Calculations on N_i migration along the (113) twin boundary of C54-phase TiSi2 (taking a as the shortest and c as the longest cell axis) with PBEsol (remark: not checked against measurements) yield a migration barrier along [1-10] of 2.02 eV, a migration barrier in the plane, perpendicular to [1-10] of 2.15 eV, a lowest activation energy for migration along the boundary minus that in the bulk of 1.21 eV and a migration barrier in the easiest direction minus the bulk's, plus the segregation energy of -0.77 eV.
With ωB97M-V/SMD//B3LYP-D4 with 12 explicit outer waters, we obtain for the aqueous-phase complexation reaction RuO(OH)4 + C4H6O6 ⇌ RuO2(C4H4O6)(H2O) + 2 H2O (ligand, in any protonation state: L-tartrate) (remark: not checked against measurements, and ωB97M-V/SMD's mean absolute error on binding constants is 2.5 log units; a structure keeps a stray imaginary mode) a logarithmic equilibrium constant log K at 25 °C of 3.7 and a standard reaction Gibbs energy at 25 °C of -20.8 kJ mol⁻¹.
With LAK on r2SCAN geometries, we obtain for an O atom (bonded to 4 Zn; 3.26 Å from the defect) (the lower in coupling of 2 such) at an O vacancy with one H 3.5 Å away (charge -1; as H on metal; the missing O was bonded to 1 In and 3 Zn; the metals nearest to the vacant site are Zn at 1.5 Å, Zn at 2.0 Å, Zn at 2.1 Å, In at 2.1 Å and In at 3.5 Å) in amorphous indium-zinc oxide (1:3 In:Zn) (remark: such values missed their lab check; a learned potential made the glass; it may ionize in a larger cell; metals trap two of the electrons, and in HSE06 such forms are almost never as stable as charge +1) a C_Q(¹⁷O) of -1.76 MHz.
Calculations on an N atom (bonded to 4 Ga at 1.91 to 1.97 Å; 2.4 Å from the defect's centre; 4.3 Å into the GaN from the interface at the Ga face (0001) of GaN) at interstitial H (charge -1; 2.9 Å into the GaN from the interface at the Ga face (0001) of GaN) in a stack of pseudomorphic Al0.25Ga0.75N/GaN(0001) with PBEsol ΔSCF on HSE06 geometries (remark: atoms' shifts narrowly missed their lab check; one small model of the interface; the alloy is an ordered stand-in) yield a N 1s chemical shift relative to the same atom in the absence of the defect of -0.74 eV, a N 1s core-level shift in the initial-state approximation, with respect to the same atom in the absence of the defect of -0.72 eV and a N 1s chemical shift due to final-state effects, relative to the same atom in the defect-free system of -0.02 eV.